Relaxed structures from a DFT study of a C vacancy near the interface of SiO2 on 4H-SiC(1-100)

They can include metastable forms and reference structures, such as a clean host or a free molecule. Learned potentials proposed many of the starting structures, and made any amorphous part.

A periodic cell (C79H4O69Si112, charge -1, net moment 1 μB), relaxed in r2SCAN:
264
Lattice="12.3112 0 0 0 10.0772 0 -0.1149 0.7693 25.09" pbc="T T T"
Si 7.543 4.522 0.135
C 10.588 7.012 0.137
Si 10.693 5.123 0.228
Si 4.5 5.27 0.214
C 1.46 7.144 0.231
C 4.617 7.171 0.208
H 3.005 10.002 0.188
Si 1.445 5.256 0.298
O 7.575 7.203 0.614
Si 9.142 2.581 1.105
Si 12.248 2.633 1.13
Si 2.99 2.758 1.131
C 9.151 4.491 1.078
C 12.24 4.535 1.129
C 5.984 4.567 1.113
Si 3.018 7.741 1.149
Si 9.094 7.721 1.126
Si 12.161 7.721 1.056
Si 6.04 2.671 1.165
C 2.989 4.654 1.191
Si 6.115 7.764 1.187
C 2.995 9.607 1.213
C 6.103 9.64 1.184
C 9.13 9.583 1.165
C 12.186 9.6 1.158
Si 10.66 0.149 2.042
Si 1.436 0.165 2.029
Si 4.537 0.187 2.049
C 10.704 2.042 2.041
C 1.476 2.068 2.026
C 4.49 2.077 2.05
Si 7.63 0.161 2.07
C 7.597 2.046 2.058
Si 6.058 5.215 2.894
Si 9.14 5.183 2.862
Si 12.222 5.185 2.905
C 3.003 7.118 2.933
C 6.065 7.11 2.945
C 9.153 7.076 2.907
C 12.212 7.085 2.869
Si 2.997 5.229 2.95
Si 1.46 2.688 3.806
Si 4.518 2.692 3.815
Si 7.614 2.68 3.804
Si 10.693 2.676 3.795
C 1.452 4.581 3.828
C 4.533 4.582 3.824
C 7.607 4.572 3.784
C 10.68 4.563 3.791
Si 1.441 7.727 3.787
Si 4.536 7.738 3.827
Si 7.626 7.715 3.815
Si 10.687 7.707 3.791
C 1.446 9.615 3.816
C 4.538 9.623 3.831
C 7.624 9.601 3.846
C 10.687 9.598 3.827
Si 2.99 0.169 4.7
Si 6.083 0.168 4.705
Si 9.162 0.161 4.714
Si 12.223 0.163 4.702
C 2.985 2.065 4.712
C 6.072 2.063 4.692
C 9.161 2.059 4.707
C 12.23 2.061 4.702
Si 1.456 5.209 5.6
Si 4.542 5.21 5.59
Si 7.625 5.205 5.568
Si 10.694 5.202 5.568
C 1.458 7.104 5.591
C 4.544 7.106 5.607
C 7.633 7.097 5.597
C 10.703 7.095 5.586
Si 2.993 2.69 6.473
Si 6.087 2.688 6.452
Si 9.172 2.687 6.476
Si 12.23 2.689 6.471
C 3.003 4.581 6.499
C 6.084 4.577 6.463
C 9.167 4.576 6.475
C 12.223 4.579 6.49
Si 3.004 7.726 6.484
Si 6.096 7.728 6.477
Si 9.172 7.725 6.482
Si 12.232 7.725 6.484
C 2.998 9.615 6.486
C 6.092 9.615 6.486
C 9.175 9.614 6.499
C 12.235 9.613 6.491
C 4.547 2.064 7.328
C 1.448 2.065 7.363
C 7.628 2.064 7.352
C 10.71 2.072 7.397
Si 1.459 10.248 7.37
Si 4.548 10.244 7.35
Si 7.636 10.246 7.367
Si 10.711 10.25 7.389
Si 6.093 5.211 8.228
Si 3.016 5.21 8.28
Si 9.178 5.213 8.253
Si 12.226 5.211 8.27
C 3.023 7.105 8.279
C 6.115 7.103 8.255
C 9.181 7.107 8.272
C 12.238 7.105 8.284
Si 1.45 2.686 9.127
Si 4.561 2.693 9.076
Si 7.635 2.694 9.115
C 7.626 4.583 9.098
Si 4.592 7.721 9.147
C 4.565 9.605 9.126
C 7.651 9.62 9.15
Si 10.72 2.7 9.182
C 1.453 4.576 9.152
C 4.577 4.583 9.168
C 10.698 4.592 9.209
Si 1.477 7.731 9.152
Si 7.647 7.735 9.16
Si 10.7 7.736 9.185
C 1.466 9.618 9.158
C 10.727 9.625 9.18
C 3.018 2.038 9.915
C 6.081 2.06 9.958
C 9.167 2.066 10.023
Si 3.028 10.217 10.004
Si 6.1 10.252 9.995
Si 9.189 10.26 10.049
C -0.046 2.087 10.121
Si 12.259 10.26 10.088
Si 7.628 5.226 10.842
Si 1.458 5.226 10.916
C 1.493 7.117 10.935
C 4.648 7.107 10.946
Si 4.627 5.214 10.979
Si 10.699 5.248 11.013
C 7.661 7.124 10.96
C 10.689 7.142 11.006
Si 3.013 2.692 11.61
Si 6.049 2.673 11.706
C 3.011 4.581 11.743
Si 9.191 2.676 11.789
C 9.107 4.552 11.766
Si 3.087 7.691 11.776
Si -0.05 7.756 11.816
C 3.053 9.562 11.792
C 6.119 9.669 11.771
C 9.201 9.685 11.847
Si -0.036 2.745 11.939
C 6.189 4.546 11.862
C 12.244 4.641 11.935
Si 6.161 7.796 11.867
Si 9.155 7.808 11.899
C -0.035 9.619 11.892
C 4.499 2.084 12.578
C 7.585 2.117 12.625
Si 4.571 10.272 12.649
C 1.6 2.043 12.666
C 10.711 2.077 12.728
Si 1.557 10.215 12.696
Si 7.63 10.332 12.672
Si 10.746 10.279 12.799
O 8.695 4.947 13.137
O 3.253 6.925 13.237
O 12.23 7.099 13.322
Si 2.977 5.329 13.446
Si 7.156 4.448 13.519
O 6.389 7.529 13.514
O 8.965 7.579 13.547
Si 0.072 5.501 13.617
H 10.633 2.472 13.751
O 7.302 2.836 13.882
O 2.131 2.509 13.968
Si 3.778 2.774 14.114
H 4.601 9.823 14.056
O 1.554 5.232 14.197
O 1.748 9.714 14.228
O 7.604 9.762 14.203
O 4.014 4.406 14.304
Si 7.668 8.138 14.393
O 10.831 9.793 14.369
O 11.386 5.094 14.82
O 6.706 5.132 14.879
O 4.29 2.093 15.464
Si 1.819 9.009 15.678
O 2.864 7.76 15.774
Si 11.262 9.424 15.892
O 7.721 7.95 16.013
O 0.298 8.515 15.973
Si 11.379 4.725 16.395
Si 6.186 5.194 16.402
O 5.179 6.466 16.436
O 11.049 3.145 16.515
O 11.641 0.676 16.707
O 10.065 8.714 16.683
Si 4.092 7.575 16.834
O 2.337 10.122 16.754
Si 4.255 2.87 16.885
O 5.532 3.83 16.976
O 2.987 3.869 16.966
O 0.51 4.977 17.132
O 10.189 5.525 17.117
O 4.705 9.091 17.067
O 7.497 5.302 17.295
Si 8.615 8.43 17.337
Si 11.759 2.054 17.475
Si 3.651 10.188 17.719
O 0.981 2.486 17.758
Si 1.618 3.978 17.801
O 4.211 1.622 17.922
Si 8.87 5.583 18.056
O 3.436 7.137 18.249
O 8.065 9.74 18.172
O 8.739 7.185 18.399
O 11.067 2.036 18.927
O 9.002 4.421 19.192
O 3.282 9.619 19.191
O 2.039 4.41 19.298
Si 3.522 8.055 19.588
Si 8.214 10.286 19.743
O 8.115 1.881 19.969
O 9.677 9.704 20.148
O 5.009 7.892 20.171
O 12.067 8.271 20.201
Si 8.778 3.377 20.449
Si 11.462 2.187 20.502
O 2.35 7.563 20.547
O 7.079 9.496 20.622
O 0.415 3.113 20.831
Si 1.392 4.385 20.786
O 0.529 5.754 20.934
Si 11.063 9.367 20.914
O 11.823 0.716 21.047
Si 0.827 7.345 21.029
O 10.167 2.91 21.139
O 7.154 6.837 21.215
Si 6.253 8.187 21.159
O 8.121 4.405 21.566
O 2.552 4.18 21.92
Si 7.957 5.891 22.266
O 10.793 8.721 22.335
O 0.772 7.771 22.573
O 5.611 8.345 22.631
O 9.248 6.766 22.746
O 2.988 8.872 23.118
Si 2.761 4.5 23.5
Si 9.813 8.152 23.465
Si 1.458 8.743 23.649
O 7.165 5.685 23.672
Si 4.504 8.895 23.667
O 8.731 9.291 23.744
O 0.809 10.251 23.691
O 10.555 0.854 23.839
O 7.431 1.127 23.817
O 4.087 5.431 23.783
O 4.836 10.488 23.78
O 1.444 5.375 23.889
H 10.706 5.281 23.982
Si 8.973 0.856 24.422
Si 11.992 1.025 24.535
Si 6.032 1.157 24.576
O 2.845 3.247 24.567
O -0.05 2.639 24.747
O 9.112 2.594 24.778
O 5.684 2.735 24.79

A periodic cell (C79H4O69Si112, charge -2), relaxed in r2SCAN:
264
Lattice="12.3112 0 0 0 10.0772 0 -0.1149 0.7693 25.09" pbc="T T T"
Si 7.5 5.517 0.014
Si 4.521 5.286 0.19
C 1.469 7.207 0.25
C 4.62 7.169 0.18
H 3.06 10.027 0.177
Si 1.458 5.321 0.319
Si 10.687 5.232 0.396
C 10.669 7.116 0.393
C 6.042 4.553 1.02
Si 6.093 2.714 1.105
Si 3.03 2.788 1.136
C 9.072 4.672 1.106
Si 6.529 7.603 1.086
Si 3.091 7.756 1.122
Si 12.285 2.702 1.162
Si 9.135 2.805 1.192
C 12.273 4.588 1.175
C 3.006 4.681 1.187
Si 12.24 7.802 1.189
Si 9.052 7.895 1.227
C 3.059 9.629 1.202
C 6.218 9.603 1.163
C 12.248 9.683 1.206
C 9.244 9.781 1.211
Si 1.519 0.213 2.037
Si 4.637 0.169 1.997
C 1.521 2.11 2.037
C 4.555 2.078 1.997
Si 7.678 0.222 2.079
Si 10.741 0.264 2.101
C 7.625 2.125 2.064
C 10.731 2.167 2.065
Si 6.113 5.207 2.832
Si 12.277 5.235 2.949
Si 3.05 5.261 2.941
Si 9.164 5.274 2.896
C 3.067 7.147 2.926
C 6.173 7.094 2.91
C -0.014 7.135 2.953
C 9.247 7.149 2.994
Si 1.517 2.727 3.813
Si 4.578 2.709 3.776
Si 7.656 2.733 3.812
Si 10.742 2.75 3.825
C 1.51 4.616 3.847
C 4.585 4.596 3.802
C 7.647 4.611 3.804
C 10.722 4.63 3.823
Si 4.637 7.749 3.766
Si 7.684 7.748 3.803
Si 1.53 7.766 3.814
Si 10.76 7.766 3.836
C 4.614 9.64 3.806
C 1.514 9.654 3.826
C 7.685 9.646 3.852
C 10.755 9.662 3.862
Si -0.018 0.21 4.719
Si 3.067 0.193 4.685
Si 6.14 0.197 4.695
Si 9.214 0.207 4.726
C 3.05 2.089 4.701
C 6.119 2.092 4.691
C 9.207 2.104 4.718
C 12.285 2.107 4.714
Si 1.511 5.243 5.61
Si 4.596 5.235 5.565
Si 7.663 5.247 5.57
Si 10.739 5.256 5.589
C 1.521 7.138 5.615
C 4.606 7.131 5.579
C 7.684 7.138 5.61
C 10.764 7.146 5.63
Si 6.13 2.717 6.447
Si -0.03 2.726 6.478
Si 3.05 2.717 6.461
Si 9.214 2.726 6.481
C 3.058 4.607 6.498
C 6.126 4.604 6.468
C 9.209 4.615 6.487
C 12.272 4.615 6.505
Si -0.018 7.761 6.504
Si 3.072 7.752 6.475
Si 6.144 7.755 6.466
Si 9.219 7.761 6.491
C -0.018 9.649 6.506
C 3.058 9.642 6.483
C 6.14 9.644 6.486
C 9.223 9.651 6.511
C 4.595 2.089 7.332
Si 4.599 10.27 7.348
C 1.504 2.094 7.363
C 7.67 2.094 7.357
C 10.756 2.104 7.402
Si 1.518 10.275 7.37
Si 7.679 10.276 7.365
Si 10.76 10.281 7.392
Si 6.129 5.235 8.226
Si 3.061 5.233 8.275
Si 9.214 5.242 8.257
Si 12.269 5.239 8.279
C -0.025 7.132 8.302
C 3.069 7.128 8.279
C 6.151 7.127 8.253
C 9.222 7.135 8.281
Si 1.495 2.708 9.125
Si 4.6 2.714 9.076
Si 7.67 2.718 9.117
C 7.662 4.606 9.104
Si 4.63 7.741 9.141
C 4.604 9.626 9.129
Si 10.758 2.725 9.182
C 1.496 4.598 9.158
C 4.615 4.602 9.174
C 10.734 4.616 9.218
Si 1.524 7.753 9.158
Si 7.683 7.758 9.15
Si 10.741 7.759 9.185
C 1.512 9.64 9.164
C 7.688 9.644 9.152
C 10.766 9.649 9.184
C 3.06 2.056 9.922
C 6.116 2.079 9.966
C 9.202 2.089 10.028
Si 3.069 10.236 10.009
Si 6.137 10.271 9.995
Si 9.224 10.282 10.046
C -0.008 2.106 10.115
Si -0.014 10.278 10.086
Si 7.655 5.242 10.845
Si 1.492 5.242 10.92
C 1.527 7.133 10.947
C 4.671 7.12 10.938
C 7.688 7.141 10.945
Si 4.655 5.226 10.979
Si 10.725 5.265 11.019
C 10.721 7.158 11.004
Si 3.043 2.705 11.615
Si 6.075 2.681 11.714
Si 9.216 2.691 11.795
C 3.041 4.593 11.754
C 9.129 4.568 11.782
Si 3.119 7.702 11.782
Si -0.023 7.766 11.821
Si 6.181 7.806 11.834
C 3.083 9.575 11.803
C 6.146 9.681 11.77
C 9.228 9.699 11.845
Si -0.009 2.758 11.926
C 6.215 4.555 11.865
C -0.039 4.653 11.936
Si 9.184 7.822 11.877
C -0.011 9.63 11.894
C 4.523 2.096 12.602
C 7.611 2.119 12.637
C 1.617 2.053 12.655
C 10.741 2.091 12.723
Si 1.577 10.225 12.695
Si 4.6 10.281 12.658
Si 7.657 10.331 12.678
Si 10.768 10.294 12.795
O 8.706 4.946 13.159
O 3.291 6.932 13.243
O 12.238 7.101 13.328
Si 7.161 4.449 13.523
Si 2.997 5.34 13.456
O 6.39 7.497 13.469
O 8.984 7.565 13.515
Si 0.086 5.501 13.621
H 10.673 2.484 13.747
O 7.318 2.837 13.893
O 2.124 2.527 13.959
Si 3.768 2.778 14.132
H 4.636 9.828 14.065
O 1.57 5.253 14.204
O 1.735 9.723 14.233
O 7.619 9.721 14.198
O 4.006 4.405 14.34
Si 7.665 8.089 14.341
O 10.828 9.825 14.371
O 11.396 5.059 14.812
O 6.654 5.117 14.87
O 4.19 2.077 15.502
Si 1.77 8.994 15.671
O 2.803 7.736 15.75
O 7.661 7.798 15.933
Si 11.194 9.393 15.894
O 0.246 8.506 15.959
Si 11.335 4.657 16.38
Si 6.115 5.154 16.389
O 11.014 3.072 16.487
O 5.087 6.409 16.451
O 9.967 8.645 16.601
O 11.523 0.595 16.806
Si 4.001 7.523 16.839
O 2.285 10.085 16.769
Si 4.191 2.832 16.934
O 5.481 3.78 16.963
O 2.952 3.852 17.126
O 0.448 4.91 17.15
O 10.12 5.435 17.084
O 4.636 9.025 17.094
Si 8.518 8.322 17.249
O 7.421 5.256 17.282
Si 11.697 2.005 17.5
O 0.938 2.402 17.721
Si 3.595 10.134 17.741
O 4.174 1.562 17.947
Si 1.524 3.909 17.867
Si 8.804 5.503 18.032
O 7.791 9.605 17.965
O 3.281 7.091 18.225
O 8.692 7.115 18.35
O 11.044 2.082 18.962
O 8.907 4.314 19.141
O 3.203 9.568 19.206
O 1.778 4.305 19.404
Si 8.017 10.161 19.516
Si 3.361 7.986 19.584
O 7.879 1.745 19.748
O 9.585 9.752 19.659
O 4.837 7.747 20.169
Si 8.53 3.203 20.313
O 11.732 8.142 20.317
O 2.104 7.553 20.465
O 7.003 9.291 20.475
Si 11.254 2.107 20.577
Si 10.66 9.296 20.784
Si 1.176 4.315 20.914
O 0.166 3.053 21.038
O 9.869 2.745 21.106
O 0.378 5.725 21.082
Si 0.627 7.332 21.084
Si 6.136 8.023 21.107
O 11.492 10.668 21.1
O 6.986 6.648 21.201
O 7.691 4.103 21.38
O 9.681 8.749 21.929
O 2.406 4.119 21.968
Si 7.785 5.563 22.156
O 9.32 6.182 22.223
O 0.645 7.938 22.559
O 5.53 8.285 22.567
Si 9.489 7.61 23.063
O 2.966 8.963 23.128
Si 2.722 4.511 23.519
O 7.193 5.394 23.655
Si 1.431 8.813 23.665
Si 4.509 8.881 23.676
O 0.787 10.331 23.694
O 5.015 10.451 23.731
O 4.063 5.415 23.755
O 7.696 0.837 23.879
O 10.51 0.906 23.891
O 1.429 5.427 23.91
O 8.224 7.603 24.04
O 10.712 8.117 24.044
H 10.659 5.576 24.075
Si 6.206 1.066 24.582
Si 11.997 1.067 24.578
Si 9.094 1.258 24.626
O 2.835 3.255 24.579
O 5.981 2.68 24.743
O -0.09 2.692 24.772
O 9.066 2.888 24.791

A periodic cell (C79H4O69Si112, charge -2), relaxed in r2SCAN:
264
Lattice="12.3112 0 0 0 10.0772 0 -0.1149 0.7693 25.09" pbc="T T T"
Si 4.585 5.304 0.202
C 1.467 7.17 0.247
C 4.683 7.208 0.196
H 3.01 10.023 0.184
Si 7.766 5.243 0.272
Si 1.473 5.286 0.312
Si 10.717 5.091 0.374
C 10.662 6.968 0.357
Si 8.717 7.545 0.693
Si 3.018 2.793 1.128
C 6.112 4.6 1.073
Si 3.067 7.755 1.137
C 9.116 9.617 1.128
Si 9.185 2.631 1.235
Si 12.27 2.612 1.159
Si 6.1 2.721 1.156
C 9.195 4.428 1.204
C -0.006 4.5 1.167
C 3.041 4.685 1.18
Si 12.187 7.713 1.181
Si 6.28 7.864 1.171
C 3.014 9.625 1.208
C 12.19 9.591 1.185
C 6.094 9.738 1.207
Si 10.639 0.101 2.05
Si 1.454 0.165 2.029
Si 4.551 0.232 2.037
C 1.514 2.064 2.025
C 4.525 2.129 2.021
Si 7.65 0.18 2.072
C 10.738 2.007 2.079
C 7.618 2.074 2.082
Si 3.031 5.244 2.947
Si 6.102 5.232 2.883
Si 9.164 5.197 2.913
Si 12.259 5.175 2.938
C 3.026 7.13 2.931
C 6.091 7.118 2.935
C 9.134 7.053 2.874
C 12.253 7.072 2.947
Si 1.488 2.686 3.806
Si 4.546 2.712 3.801
Si 7.631 2.697 3.822
Si 10.72 2.67 3.816
C 1.494 4.577 3.841
C 4.566 4.598 3.819
C 7.622 4.574 3.818
C 10.717 4.555 3.824
Si 1.472 7.728 3.81
Si 4.572 7.748 3.798
Si 7.662 7.703 3.776
Si 10.653 7.686 3.754
C 1.465 9.616 3.82
C 4.556 9.639 3.82
C 7.641 9.604 3.844
C 10.691 9.58 3.837
Si 3.013 0.173 4.694
Si 6.102 0.172 4.694
Si 9.172 0.155 4.712
Si 12.233 0.154 4.695
C 3.015 2.069 4.706
C 6.087 2.067 4.696
C 9.179 2.057 4.72
C 12.258 2.053 4.711
Si 1.482 5.21 5.606
Si 4.565 5.223 5.582
Si 7.639 5.218 5.576
Si 10.714 5.205 5.579
C 1.484 7.105 5.61
C 4.561 7.118 5.6
C 7.643 7.107 5.6
C 10.709 7.094 5.586
Si 6.1 2.693 6.449
Si 3.015 2.693 6.465
Si 9.186 2.689 6.478
Si 12.25 2.688 6.47
C 3.028 4.583 6.502
C 6.096 4.581 6.472
C 9.183 4.577 6.485
C 12.246 4.579 6.5
Si 3.026 7.73 6.483
Si 6.112 7.733 6.466
Si 9.181 7.723 6.474
Si 12.24 7.723 6.474
C 3.014 9.619 6.486
C 6.105 9.62 6.484
C 9.187 9.614 6.504
C 12.248 9.611 6.491
C 4.562 2.066 7.331
Si 4.563 10.247 7.345
C 1.469 2.066 7.363
C 7.64 2.066 7.355
C 10.727 2.072 7.399
Si 1.473 10.248 7.363
Si 7.648 10.248 7.36
Si 10.723 10.249 7.383
Si 6.102 5.214 8.227
Si 3.031 5.212 8.277
Si 9.189 5.215 8.251
Si 12.24 5.212 8.27
C 3.036 7.106 8.282
C 6.122 7.106 8.254
C 9.191 7.108 8.273
C 12.248 7.105 8.284
Si 1.463 2.686 9.121
Si 4.571 2.693 9.073
Si 7.643 2.695 9.111
C 7.636 4.583 9.1
Si 1.486 7.731 9.146
Si 4.601 7.721 9.14
Si 7.656 7.736 9.148
C 4.574 9.605 9.125
C 7.66 9.621 9.149
Si 10.731 2.7 9.177
C 1.467 4.577 9.155
C 4.588 4.583 9.173
C 10.709 4.592 9.213
Si 10.709 7.735 9.177
C 1.475 9.618 9.157
C 10.735 9.625 9.179
C 3.029 2.037 9.916
C 6.09 2.059 9.96
C 9.176 2.066 10.023
Si 3.036 10.216 10
Si 6.108 10.251 9.989
Si 9.197 10.26 10.043
C -0.036 2.088 10.116
Si -0.045 10.261 10.081
Si 7.634 5.225 10.838
Si 1.465 5.227 10.912
C 1.499 7.118 10.934
C 4.648 7.104 10.94
C 7.665 7.123 10.948
Si 4.631 5.211 10.976
Si 10.704 5.247 11.01
C 10.696 7.141 11.001
Si 3.017 2.691 11.606
Si 6.053 2.668 11.704
C 3.016 4.58 11.746
Si 9.194 2.675 11.786
C 9.11 4.551 11.768
Si 3.091 7.689 11.773
Si -0.045 7.757 11.808
Si 6.159 7.792 11.84
C 3.056 9.56 11.794
C 6.122 9.666 11.766
C 9.206 9.684 11.845
Si -0.032 2.746 11.928
C 6.194 4.541 11.86
C 12.25 4.642 11.933
Si 9.161 7.806 11.881
C -0.035 9.62 11.889
C 4.502 2.082 12.583
C 7.588 2.108 12.628
Si 4.574 10.268 12.646
C 1.599 2.041 12.657
C 10.716 2.08 12.721
Si 1.555 10.213 12.689
Si 7.633 10.321 12.671
Si 10.748 10.284 12.795
O 8.695 4.934 13.144
O 3.256 6.922 13.237
O 12.238 7.106 13.317
Si 2.975 5.327 13.446
Si 7.152 4.439 13.513
O 6.373 7.5 13.48
O 8.963 7.561 13.523
Si 0.072 5.507 13.61
H 10.642 2.474 13.744
O 7.3 2.827 13.886
O 2.12 2.51 13.96
Si 3.765 2.771 14.112
H 4.606 9.82 14.055
O 1.551 5.233 14.199
O 1.723 9.712 14.226
O 7.598 9.726 14.195
O 4.002 4.401 14.316
Si 7.649 8.097 14.351
O 10.825 9.833 14.378
O 11.374 5.121 14.81
O 6.678 5.122 14.864
O 4.237 2.084 15.473
Si 1.773 9.003 15.673
O 2.804 7.743 15.764
Si 11.2 9.421 15.904
O 7.661 7.841 15.954
O 0.249 8.528 15.978
O 11.061 3.105 16.413
Si 11.352 4.698 16.368
Si 6.144 5.181 16.381
O 5.12 6.439 16.415
O 9.974 8.678 16.616
O 11.532 0.628 16.814
Si 4.04 7.555 16.815
O 2.3 10.109 16.751
Si 4.22 2.862 16.893
O 5.507 3.809 16.956
O 2.973 3.882 17.026
O 4.661 9.069 17.038
O 0.469 4.945 17.137
O 10.145 5.453 17.108
O 7.449 5.283 17.28
Si 8.526 8.367 17.267
Si 11.732 2.062 17.454
O 0.978 2.438 17.685
Si 3.624 10.173 17.702
Si 1.572 3.945 17.815
O 4.188 1.604 17.917
Si 8.824 5.541 18.044
O 7.828 9.655 18.013
O 3.382 7.125 18.231
O 8.702 7.152 18.361
O 11.069 2.246 18.904
O 8.926 4.377 19.175
O 3.267 9.611 19.176
O 1.913 4.346 19.336
Si 8.14 10.224 19.549
Si 3.491 8.044 19.569
O 9.726 9.832 19.581
O 7.988 1.806 19.828
O 4.99 7.865 20.113
O 11.944 8.246 20.157
Si 8.636 3.28 20.379
Si 11.374 2.224 20.504
O 2.287 7.589 20.507
O 7.18 9.338 20.553
Si 10.89 9.41 20.637
Si 1.308 4.396 20.845
O 11.717 0.703 20.928
O 0.285 3.155 20.971
O 0.49 5.796 20.966
Si 0.76 7.396 21.003
O 10.005 2.817 21.117
Si 6.229 8.108 21.134
O 7.003 6.694 21.288
O 7.883 4.221 21.486
O 2.516 4.202 21.928
O 10.017 8.941 21.869
Si 7.9 5.698 22.238
O 9.328 6.492 22.334
O 0.685 7.955 22.488
O 5.542 8.392 22.556
Si 9.63 7.947 23.058
O 2.962 8.941 23.168
Si 2.781 4.543 23.504
Si 1.409 8.784 23.665
Si 4.508 8.937 23.671
O 0.758 10.294 23.683
O 7.578 0.95 23.843
O 4.127 5.449 23.77
O 7.401 5.518 23.762
O 4.93 10.523 23.764
O 10.458 0.835 23.866
O 1.474 5.436 23.885
O 10.932 7.965 24.028
O 8.442 8.49 23.986
H 10.629 5.369 24.074
Si 11.938 0.994 24.563
Si 6.132 1.155 24.59
Si 9.022 1.175 24.601
O 2.863 3.28 24.56
O -0.112 2.613 24.767
O 5.918 2.769 24.76
O 9.077 2.809 24.801
